formula & space group & system & measured & functional & remark & surface energy [J/m^2] \\
\hline
B20 NiSi & - & (0 0 1) surface plane, film thickness 8.9 Å & - & DFT (LDA) & doubtful: it includes the strain energy of another functional's geometry & 1.38 \\
Hg3ZnSe2Te2 & Cm & (010) surface, 4.4 Å film & - & WC & doubtful: it includes the strain energy of another functional's geometry & 0.27 \\
Nb & Im$\bar{3}$m & (0 0 1) surface plane, film thickness 19.6 Å & Nb (Im-3m): mean surface energy = 2.1 J/m² (high temperature, near melting point) & EAM (force field) & - & 2.36 \\
AgMg & R$\bar{3}$m & (10$\bar{1}$0) surface plane, film thickness 5.2 Å & - & DFT (PBE) & doubtful: it includes the strain energy of another functional's geometry & 0.74 \\
WMo & Cmmm & (010) surface, 11.2 Å film & - & EAM (force field) & - & 2.38 \\
zincblende HgSe & F$\bar{4}$3m & (1 1 0) surface plane, film thickness 17.4 Å & - & DFT (LDA) & doubtful: it includes the strain energy of another functional's geometry & 0.31 \\
MgGeO2 & Pnma & (001) surface, 15.1 Å film & - & DFT (r2SCAN) & - & 0.52 \\
Al$_{7}$Cu & R$\bar{3}$m & (11$\bar{2}$0) surface plane, film thickness 7.1 Å & - & DFT (PBE) & - & 0.99 \\
WHfC & P3m1 & (11$\bar{2}$0) surface plane, film thickness 7.7 Å & - & DFT (r2SCAN) & - & 3.17 \\
alpha-HAlO$_{2}$ & - & (0 1 0) surface plane, film thickness 5.7 Å & HAlO2 (boehmite, Cmcm): mean surface energy = 0.5 J/m² & DFT (PBEsol) & - & 1.58 \\
AgIrLa$_{2}$Sb$_{2}$ & R3m & (11$\bar{2}$0) surface plane, film thickness 9.5 Å & - & MACE-MPA-0 (machine-learned potential) & - & 0.75 \\
Cu3Au-type Pt$_{3}$Mn & - & (1 1 1) surface plane, film thickness 4.5 Å & - & r2SCAN+rVV10 & doubtful: it includes the strain energy of another functional's geometry & 2.10 \\
Ni$_{3}$Ir & R$\bar{3}$m & (11$\bar{2}$0) surface plane, film thickness 6.5 Å & - & r2SCAN+rVV10 & doubtful: it includes the strain energy of another functional's geometry & 2.82 \\
MoHfCN & P3m1 & (11$\bar{2}$0) surface plane, film thickness 9.0 Å & - & DFT (PBEsol) & doubtful: it includes the strain energy of another functional's geometry & 2.87 \\
Si$_{2}$CGe & Pmc2$_{1}$ & (1 1 0) surface plane, film thickness 9.0 Å & - & PET-MAD-S 1.6 (machine-learned potential) & - & 0.97 \\
Al$_{4}$Ni$_{3}$ & C2/m & (0 0 1) surface plane, film thickness 4.5 Å & - & DFT (PBEsol) & - & 1.64 \\
In$_{3}$Sc$_{2}$YN$_{6}$ & C2/m & (1 0 0) surface plane, film thickness 20.9 Å & - & DFT (r2SCAN) & - & 1.26 \\
Fe2CoNiB2 & Fmm2 & (110) surface, 5.4 Å film & - & DFT (PBE) & - & 2.40 \\
rutile MoO$_{2}$ & - & (0 0 1) surface plane, film thickness 6.3 Å & - & RPBE & doubtful: it includes the strain energy of another functional's geometry & 0.75 \\
Pb$_{4}$AuRh & I422 & (1 0 0) surface plane, film thickness 7.0 Å & - & DFT (PBEsol) & - & 0.52 \\
Al$_{2}$GaAs$_{3}$ & P3m1 & (11$\bar{2}$0) surface plane, film thickness 8.0 Å & - & DFT (r2SCAN) & - & 0.80 \\
Ga$_{3}$In$_{3}$Sb$_{2}$As$_{4}$ & Cm & (0 1 0) surface plane, film thickness 12.8 Å & - & PET-OMat-S (machine-learned potential) & - & 0.45 \\
Sn4As3 & R-3m & (10-11) surface, 10.6 Å film & - & DFT (PBEsol) & - & 0.59 \\
TiHfN & Cmmm & (0 1 0) surface plane, film thickness 11.2 Å & - & PET-MAD-S 1.6 (machine-learned potential) & - & 2.72 \\